formula	system	method	remark	EB(Ir 4f7/2) (EF = 0, calibrated to one experimental line) [eV]	Ir 4f7/2 CLS relative to the substrate component [eV]	initial-state contribution to the substrate-referenced iridium 4f7/2 binding-energy shift [eV]	Ir 4f7/2 final-state shift vs. the substrate line [eV]
Ir(111), with a quarter layer of O in fcc hollows (2×2)	surface Ir atom (bonded to 9 Ir, and to I of the adsorbate; 1.2 Å below the adsorbate-free surface's top heavy atom) beside intact adsorbed HI, coverage 0.98 per nm²	r2SCAN ΔSCF on r2SCAN+rVV10 geometries	its lab check passed, but had no case like this; at best metastable, as a reacted form is lower	60.38	-0.42	-0.51	0.09